β-(Al0.375Ga0.625)2O3/β-Ga2O3 heterojunction grown on β-(Al0.375Ga0.625)2O3(001) by a dielectric-dependent hybrid + SOC (remark: this method failed a lab check: barrier for holes) -> hole barrier from the first layer into the second -0.0394 eV
film of P6_3/mmc MoTe2(0001) on P-3m1 CaO2H2(0001) by r²SCAN+rVV10 -> work of separation 0.278 J/m², shortest distance across 3.08 Å, interface dipole 0.510 eV
KSbO3/CaHf0.5Ti0.5O3 on LaGaO3(001) by a dielectric-dependent hybrid + SOC -> hole barrier from the first layer into the second -0.410 eV, calculated first layer's gap 1.60 eV, calculated second layer's gap 4.92 eV
CoSi/AlGaSb2(001) stack by r2SCAN meta-GGA -> interface energy 1.25 J/m²
Cu6InGe (11-20) surface in P-6m2 by r²SCAN+rVV10 -> surface energy 1.46 J/m2
film of Fm-3m NdSe(100) on I4/mmm ZrAl3(001) by r²SCAN+rVV10 -> work of separation 1.44 J/m², shortest distance across 3.02 Å, contact potential -1.73 eV
Pm-3m SrTiO3(100)/P2_1/m ZrSe3(001) heterojunction, fit 2 by r²SCAN+rVV10 with HSE06 band edges -> valence offset (film less substrate) -1.03 eV, conduction offset (film less substrate) 1.36 eV
film of P4mm BaTiO3(100) on F-43m CdS(110) by r²SCAN+rVV10 -> work of separation 0.749 J/m², shortest distance across 2.39 Å, interface dipole -0.663 eV
Ti3Ta/a-Al2O3 interface by r2SCAN meta-GGA (remark: a learned potential made the glass) -> work function of the parted electrode 3.63 eV, unrelaxed work of separation 3.83 J/m²
I-42d ZnSnP2(110)/Fm-3m KCl(110) heterojunction by r²SCAN+rVV10 with HSE06 band edges -> valence offset (film less substrate) 2.94 eV, conduction offset (film less substrate) -1.93 eV
Pm-3m LuMg(110) contact to I-43d Sc4C3(110) by r²SCAN+rVV10 with HSE06 band edges (remark: this method failed a lab check: a barrier's change between two metals on one substrate) -> electron barrier 0.875 eV, hole barrier 0.0944 eV
P-3m1 Sm2O2Se(01-11)/P-43m Cu3VSe4(100) heterojunction by r²SCAN+rVV10 with HSE06 band edges (remark: 4f levels left out) -> valence offset (film less substrate) -0.130 eV, conduction offset (film less substrate) 1.15 eV
Pnma MoO3(100)/Fm-3m MgO(100) heterojunction by r²SCAN+rVV10 with HSE06 band edges -> valence offset (film less substrate) -1.49 eV, conduction offset (film less substrate) -4.97 eV
film of P-43m Cu3NbSe4(110) on F-43m CdS(110) by r²SCAN+rVV10 -> work of separation 0.696 J/m², shortest distance across 2.19 Å, interface dipole -0.154 eV
Cd0.25Zn0.75O/Mg0.3125Cd0.1875Zn0.5O on In0.3125Ga0.6875N(0001) by HSE06 + SOC -> electron barrier from the first layer into the second 0.500 eV, calculated first layer's gap 1.90 eV, calculated second layer's gap 2.69 eV
P6_3/mmc SrIn2P2(0001)/R-3c Al2O3(0001) heterojunction by r²SCAN+rVV10 with HSE06 band edges -> valence offset (film less substrate) 2.95 eV, conduction offset (film less substrate) -4.24 eV